Cd₆SeS₅ in Cm, No. 8 / DFT (r2SCAN) / electron effective mass m* 0.14 mₑ
3R-MoS2 in R3m / non-SCC DFTB+LJ (tight binding) / electron effective mass m* 0.89 mₑ; vs measured: MoS2 (P63/mmc): electron mass 0.85 m_e (approximate, electron-doped surface layer, density of order 1e13 cm-2, ARPES)
TaSbO₅ in Cc, No. 9 / mBJ / electron effective mass m* 0.74 mₑ
Sr₄H₄Br₃Cl in I4mm, No. 107 / DFT-PBE / electron effective mass m* 0.57 mₑ
GeSiO₃ in R-3, No. 148, two-dimensional crystal, 2-layer stack / GLLB-SC / electron effective mass m* 1.04 mₑ
ZrSn3Se3S5 in P1 / r²SCAN+D3(BJ) / electron effective mass m* 0.49 mₑ
InTe in R3m, sheet, 2 layers / DFT (LDA) / electron effective mass m* 0.11 mₑ
2H-WSSe in P63mc / PBE+D3(BJ) / electron effective mass m* 0.47 mₑ
Sn₂PtSSe₅ in Cm, No. 8, two-dimensional crystal, 2-layer stack / r²SCAN+D3(BJ) (remark: doubtful) / electron effective mass m* 0.67 mₑ
YInSi₂O₇ in C2, No. 5 / DFT-PBE / electron effective mass m* 0.47 mₑ
MnP₂GeSe₆ in C2, No. 5 / DFT (LDA) / electron effective mass m* 1.94 mₑ
Pb₅S₄Se in Immm, No. 71 / DFT (r2SCAN) (remark: doubtful) / electron effective mass m* 0.17 mₑ
Ac₄O₄Br₃Cl in I4mm, No. 107 / DFT (r2SCAN) / electron effective mass m* 0.51 mₑ
Cd₃HgZnTe₅ in Cm, No. 8 / DFT-PBE / electron effective mass m* 0.04 mₑ
In₃Ga₂P₅ in I-4m2, No. 119 / DFT-PBE / electron effective mass m* 0.06 mₑ
Rb2HfI3Cl3 in Fmm2 / DFT-PBE (remark: doubtful) / electron effective mass m* 1.49 mₑ
Hf₂Zr₂Si₃GeO₁₆ in P-4m2, No. 115 / DFT-PBEsol / electron effective mass m* 1.48 mₑ
Pb6S5Se in C2/m / LAK (remark: doubtful) / electron effective mass m* 0.20 mₑ
CdMgAl₃GaO₈ in R3m, No. 160 / DFT-PBEsol / electron effective mass m* 0.31 mₑ
In₅P₄As in Imm2, No. 44 / RPBE / electron effective mass m* 0.04 mₑ
In₂AlGaS₆ in R3, No. 146 / PBE+D3 / electron effective mass m* 0.10 mₑ
ScInAl₂N₄ in Pm, No. 6 / DFT (LDA) / electron effective mass m* 0.27 mₑ
TlAgAl₂F₈ in I4/mmm, No. 139 / DFT (r2SCAN) / electron effective mass m* 1.47 mₑ
Li₄Zn₄AsP₃ in P-43m, No. 215 / DFT-PBEsol / electron effective mass m* 0.29 mₑ
Sc₄InAl₂GaN₈ in P2/m, No. 10 / DFT-PBEsol / electron effective mass m* 0.26 mₑ
KNaH2SeS in Pm / DFT (r2SCAN) / electron effective mass m* 0.38 mₑ
tellurobismuthite (Bi₂Te₃) / DFT (LDA) / electron effective mass m* 0.09 mₑ; vs measured: electron mass 0.58 m_e (tetradymite, density-of-states)
Ca₆As₃BrCl₂ in P31m, No. 157 / DFT-PBE (remark: doubtful) / electron effective mass m* 0.30 mₑ
HfPt₂S₆ in C2/m, No. 12, two-dimensional crystal, number of layers: 1 / PBE+D3(BJ) / electron effective mass m* 0.81 mₑ
KNaBaSnO₄ in P-1, No. 2 / PBE+D3(BJ) / electron effective mass m* 0.34 mₑ
PbBi₂Se₄ in R-3m, No. 166 / r²SCAN+rVV10 / electron effective mass m* 0.15 mₑ
InGaS₂ in R3m, No. 160 / DFT (LDA) / electron effective mass m* 0.14 mₑ